When Al3Ge2PtZr3 [No. 189] is calculated with HSE06 hybrid DFT, the DOS near EF (about ±0.2 eV) is 0.548 states/eV per atom.
We ran GGA-PBEsol on AgAl3Si2Y3 [No. 189] and found that its bulk modulus K is 92 GPa.
When AuMnO2 [No. 12] is calculated with HSE06 hybrid DFT (remark: not the ground state), the calculated band gap is 1.09 eV.
When CaCdPt2Y [No. 5] is calculated with r2SCAN meta-GGA, the crystal density is 9.579 g/cm3, the mean NN distance is 2.804 Å, the average bond length from Ca to its 15 closest atoms is 3.353 Å and the average bond length from Y to its 15 closest atoms is 3.347 Å.
When Cs2F2H4K3Na [No. 5] ((001) biaxial strain, ε∥ = +1.5%, ε⊥ = 0) is calculated with GGA-PBEsol, the calculated band gap is 3.04 eV.
When AgAl3Ti4 [No. 139] is calculated with LDA (VWN), the DOS near EF (about ±0.2 eV) is 0.895 states/eV per atom.
When AlAsGa2Te3 [No. 8] is calculated with r2SCAN meta-GGA (remark: without LO-TO splitting), the highest phonon wavenumber at q = 0 (without LO–TO splitting) is 364 cm⁻¹.
When 2H-carborundum [No. 186] ((11-20)-plane biaxial strain: -0.75%) is calculated with r2SCAN meta-GGA, the calculated band gap is 2.63 eV. As measured, unstrained SiC (2H, P63mc) has a band gap of 3.3 eV.
We ran PET-OMAD-S (machine-learned potential) on Mg3Se5TeZn3 [No. 156] (remark: without LO-TO splitting) and found that its highest phonon wavenumber at q = 0 (without LO–TO splitting) is 317 cm⁻¹.
When Y3TaSe7 [Cmcm] is calculated with r²SCAN+D3(BJ) (remark: doubtful), the orientationally averaged effective hole mass (harmonic average) is 0.710 m0.
When GeNaSb [No. 186] is calculated with MACE-MPA-0 (machine-learned potential), the enthalpy of formation is -0.19 eV atom⁻¹.
We ran GGA-PBEsol on Cu4GeS4SiTe2 [No. 8] and found that its polycrystalline transverse sound velocity is 2.541 km s⁻¹ and its elastic Debye temperature θD is 312.0 K.
We ran vdW-DF-cx on fluorite-type PtAl2 [Fm-3m] and found that its calculated band gap is 0.00 eV. When it is measured, the band gap is 0 eV (a metal, no gap).
When AuCu2Mg [No. 123] is calculated with r2SCAN meta-GGA, the DOS near EF (about ±0.2 eV) is 0.296 states/eV per atom, the Fermi velocity averaged over the Fermi surface is 10.30 10⁵ m/s, the unscreened plasma energy averaged over polarisation directions is 8.640 eV, the intraband plasma frequency ωp (E ∥ ab) is 8.501 eV, the c-axis Drude plasma frequency is 8.910 eV and the orientation-averaged ρλ product is 7.805 10⁻¹⁶ Ω m².
When CoNZn3 [No. 123] (-2% [001] uniaxial strain) is calculated with r2SCAN meta-GGA, the a-axis length is 4.173 Å, the c is 3.555 Å, the crystal density is 7.217 g/cm3, the mean NN distance is 2.094 Å, the minimum distance from Co to its nearest neighbors is 1.777 Å and the longest center-to-vertex distance in the Co coordination polyhedron is 1.777 Å.
When Bi4Pd3PtY4 [No. 215] is calculated with HSE06 hybrid DFT, the G_VRH is 44.26 GPa, the modulus of elasticity (Hill average) is 113.7 GPa, the stiffness matrix element C11 is 142.1 GPa, the stiffness matrix element C12 is 60.59 GPa, the stiffness matrix element C44 is 46.74 GPa and the Poisson's ratio (Voigt–Reuss–Hill average) is 0.284.